Simulation summary

Si (Fd-3m) with V on 0.781% of the Si sites (3.9×10²⁰ cm⁻³), periodic array of neutral dopants, at the undoped r2SCAN lattice, no spin-orbit coupling
functional: LAK on r2SCAN geometries
remark: not checked against measurements; its carriers are neither clearly free nor bound; the valence band edge is ill-defined
energy of the lowest minority-spin VBM-derived level relative to the undoped VBM: -0.309 eV
host VBM character of the lowest VBM-derived minority-spin level: 15 %
doping-induced energy shift of the second-lowest VBM sublevel, minority spin: 0.058 eV
spectral weight of the second-lowest-energy component of the split valence band maximum in the minority-spin channel: 82 %

anatase TiO2 (I41/amd) with Cl on 1.56% of the O sites (9.1×10²⁰ cm⁻³), periodic array of neutral dopants, at the undoped r2SCAN lattice, site symmetry m, no spin-orbit coupling
functional: DFT-r2SCAN
remark: not checked against measurements; another form is close in energy, and other methods may prefer it
energy shift upon doping of the lowest component of the split valence band maximum: -0.095 eV
weight of the lowest split VBM level in the spectral function: 21 %
shift of the second-lowest VBM sublevel (doped − undoped): -0.026 eV
weight of the second-lowest split VBM level in the spectral function: 66 %